Computed values

Crystal; Symmetry; Method; Result; lab value
Ti4NbN5; C2/m; PET-OMAD-S (machine-learned potential); "G_VRH 149.8 GPa; Young's modulus (Voigt–Reuss–Hill average) 379.5 GPa; Hill-averaged Poisson ratio 0.267; polycrystalline longitudinal elastic wave velocity vl 8.732 km/s; polycrystalline shear wave velocity 4.926 km/s; elastic-constant Debye temperature TD 769.4 K"; -
Sc3InAlN5; R3m; MACE-MPA-0 (machine-learned potential); "G_VRH 118.9 GPa; Young's modulus (Voigt–Reuss–Hill average) 297.7 GPa; single-crystal elastic constant C11 391.7 GPa; single-crystal elastic constant C12 139.3 GPa; single-crystal elastic constant C13 91.68 GPa; single-crystal elastic constant C33 377.5 GPa"; -
SrSnMoO6; P312; SevenNet-0 (machine-learned potential); "G_VRH 29.29 GPa; Young's modulus (Voigt–Reuss–Hill average) 78.20 GPa; single-crystal elastic constant C11 161.9 GPa; single-crystal elastic constant C12 93.42 GPa; single-crystal elastic constant C13 50.99 GPa; single-crystal elastic constant C33 76.41 GPa"; -
ScGa2N3; Imm2; MACE-MPA-0+D3(BJ) (machine-learned potential); "G_VRH 64.78 GPa; Young's modulus (Voigt–Reuss–Hill average) 170.9 GPa; Hill-averaged Poisson ratio 0.319; polycrystalline longitudinal elastic wave velocity vl 6.914 km/s; polycrystalline shear wave velocity 3.562 km/s; elastic-constant Debye temperature TD 514.8 K"; -
MnMo2CoGe2; P3m1; SevenNet-l3i5 (machine-learned potential); "G_VRH 36.16 GPa; Young's modulus (Voigt–Reuss–Hill average) 101.5 GPa; single-crystal elastic constant C11 246.2 GPa; single-crystal elastic constant C12 155.9 GPa; single-crystal elastic constant C13 125.4 GPa; single-crystal elastic constant C33 282.6 GPa"; -
BaPt2; Fd-3m; PET-MAD-S 1.6 (machine-learned potential); "G_VRH 39.80 GPa; Young's modulus (Voigt–Reuss–Hill average) 106.6 GPa; single-crystal elastic constant C11 148.9 GPa; single-crystal elastic constant C12 91.59 GPa; single-crystal elastic constant C44 49.61 GPa; Hill-averaged Poisson ratio 0.340"; -
GaAl3S6; Cm; SevenNet-0 (machine-learned potential); "G_VRH 32.93 GPa; Young's modulus (Voigt–Reuss–Hill average) 85.91 GPa; Hill-averaged Poisson ratio 0.305; polycrystalline longitudinal elastic wave velocity vl 6.286 km/s; polycrystalline shear wave velocity 3.332 km/s; elastic-constant Debye temperature TD 414.0 K"; -
InAlSe3; R-3c; MACE-MPA-0 (machine-learned potential); "G_VRH 11.95 GPa; Young's modulus (Voigt–Reuss–Hill average) 33.30 GPa; single-crystal elastic constant C11 86.65 GPa; single-crystal elastic constant C12 73.30 GPa; single-crystal elastic constant C13 27.38 GPa; single-crystal elastic constant C33 63.40 GPa"; -
ordered Sn0.5Ge0.5; P3m1; GGA-PBEsol; "G_VRH 24.18 GPa; Young's modulus (Voigt–Reuss–Hill average) 62.50 GPa; single-crystal elastic constant C11 80.04 GPa; single-crystal elastic constant C12 36.48 GPa; single-crystal elastic constant C13 29.60 GPa; single-crystal elastic constant C33 101.2 GPa"; -
NaSnSb; P4/nmm; GGA-PBE; "G_VRH 2.54 GPa; Young's modulus (Voigt–Reuss–Hill average) 7.35 GPa; single-crystal elastic constant C11 34.29 GPa; single-crystal elastic constant C12 20.25 GPa; single-crystal elastic constant C13 18.25 GPa; single-crystal elastic constant C33 31.23 GPa"; -
TiSiO4; Cmmm; MACE-MPA-0+D3(BJ) (machine-learned potential); "G_VRH 158.1 GPa; Young's modulus (Voigt–Reuss–Hill average) 395.0 GPa; Hill-averaged Poisson ratio 0.249; polycrystalline longitudinal elastic wave velocity vl 10.54 km/s; polycrystalline shear wave velocity 6.094 km/s; elastic-constant Debye temperature TD 964.8 K"; -
α-Ge; -; r2SCAN meta-GGA; "G_VRH 55.13 GPa; Young's modulus (Voigt–Reuss–Hill average) 132.2 GPa; single-crystal elastic constant C11 127.7 GPa; single-crystal elastic constant C12 45.97 GPa; single-crystal elastic constant C44 67.37 GPa"; shear modulus 55.7 GPa (isotropic average), Young's modulus 137.1 GPa (diamond, single crystal, in the (111) plane), C11 124 GPa (diamond, 298 K, ultrasound), C12 47.9 GPa (diamond, single crystal), C44 66.66 GPa (single crystal, 298 K)